{"compound": "isolated Nb adatom on Ru(0001) at an A step (square microfacet)", "method": "PBEsol", "nearest-neighbor Ru distance at the step foot [Å]": 2.45, "Bader partial charge at the base of the step [e]": 0.91, "magnitude of the Hirshfeld spin moment at the step's foot [Bohr magnetons]": 0.00}